DFT results

Compound, System, Theory, Remark, Result
the aqueous reaction HF + Si(OH)2(OSiH3)(CH2SiH3) → SiH3(OH) + SiF(OH)2(CH2SiH3), "undissociated molecules at 1 mol/L in pure water, no explicit solvent", r²SCAN-D4/SMD//B3LYP-D4, checked against only a few measurements; the continuum hydrates HF too weakly, reaction Gibbs energy Δ_rG at 25 °C -35.2 kJ mol⁻¹
elementary step CO* -> C* + O* on the Mo(321) surface, -, optB88-vdW//rev-vdW-DF2, the same calculation in rev-vdW-DF2 missed its lab check, "E_a from the adsorbed reactant 0.54 eV; transition-state level on the energy profile, with the gas-phase reactant as zero -1.58 eV"
clean TiN(100), "C atom (in C4H12NSi; bonded to 3 H and Si; one of 2 alike) of the adsorbed product of the step SiMe2(NMe2)2 → SiMe2(NMe2)* + NMe2*, θ = 0.86 nm⁻²", RPBE ΔSCF on r²SCAN+rVV10 geometries, not checked against measurements; the product may have lower forms; the hole is probably overscreened in this small cell, "C 1s CLS (reference: C bonded to 3 H and Si in gaseous BDMADMS, adsorbate-free surface WF added) -2.20 eV"
low-density amorphous structure of InGaZnO4 at 4.75 grams per cubic centimetre, "O atom (neighbours Ga at 1.91 Å (which has 4 O), In at 2.05 Å (5 O), In at 2.25 Å (5 O), In at 2.65 Å (6 O)), pristine, quenched model 2, 1 eV broadening, energies calibrated against the measured ZnO peak", r²SCAN with half a core hole, such values missed their lab check; a learned potential made the glass, "oxygen K-edge photoabsorption onset (defined by σ reaching 0.25 Mb) 531.55 eV; centre of gravity of the oxygen K-edge X-ray absorption spectrum over 528–548 eV 538.41 eV; 1st peak energy in O K-XANES (of 3 peaks) 533.6 eV; E_peak (O K-edge XAS, 2nd of 3 peaks) 535.6 eV; O K-edge XAS peak energy E_peak (3rd of 3) 538.3 eV"
amorphous phase of In-Ga-Zn-O with 1:4:1 cation stoichiometry, "O atom (bonded to 3 Ga at 1.87 to 1.92 Å), quenched sample no. 1, free of defects", HSE06 on r²SCAN geometries, such values missed their lab check; a learned potential made the glass, ¹⁷O C_Q 4.76 MHz
CHF2 adsorbed on the Ir(211) surface, -, r²SCAN+rVV10//rev-vdW-DF2, the same calculation in rev-vdW-DF2 missed its lab check, "formation energy taking HF(g), CH4(g) and H2(g) as reference states 1.26 eV"
Mo(110) (clean) vs. a-SiO2 (4.1 OH nm⁻²), "initial uptake of tricarbonyl(trimethylenemethane)ruthenium after the inhibitor acetic acid (100 Pa; a layer with a one-molecule gap in each cell wherever it stays), precursor partial pressure 10 Pa", transition-state theory on rev-vdW-DF2//r²SCAN+rVV10 (no better than guessing on published processes), "this method missed its lab check on sticking probabilities; first steps on ideal surfaces, not a film's selectivity; one patch of a glass that a learned potential made; the limits are for a further step that takes 1 s or no time; the reference surface relaxed to a lower form; the slab has a lower form; this approach missed its lab check on selectivity", "lower limit of log_10[R_uptake(Mo(110))/R_uptake(SiO2)] at 150 °C 6.4; maximum log10 ratio of uptake rates, Mo(110) over SiO2, at 150 °C (upper bound) 7.9"
"thermal ALD of IrAl on Al/Ir-terminated IrAl(110) from Ir(C2H4)2Cp, then AlI3, then H2", "doses: 10 Pa for 2 s then 100 Pa for 10 s then 100 Pa for 10 s, with 5 s purges", a mean-field microkinetic model on r²SCAN+rVV10//rev-vdW-DF2 (worse than guessing on published processes), "this model missed its lab check; the model has no sink for the precursor's carbon, so any that stays limits growth; no sign that the precursor is stable", high-temperature end of the ALD window for a scan from 50 to 400 °C 400 °C